TeSeO6 [P21/c] by DFT (PBEsol) (remark: doubtful: it includes the strain energy of another functional's geometry) -> energy of mixing from TeO3 and SeO3 in the Pnma structure 7.809 meV/atom